Calculated properties

Q: What does r2SCAN give for monoclinic SrCrO4(011) (no spin)?
A: The surface energy per unit area is 0.36 J/m².

Task: estimate the HSE06 result for Cs6Cr2O7 in #14 (carriers: electrons) (remark: without spin-orbit coupling).
Answer: me* (HSE06, lightest direction) 0.53 m_0, largest principal electron effective mass (HSE06) 0.80 m_0, assured m*_DOS,e (HSE06) 0.60 m_0, HSE06 Fermi surface complexity factor for electrons 0.9, assured electron complexity factor (HSE06) 0.9 and smallest HSE06 direct gap between the first and second conduction bands near the band edge 0.19 eV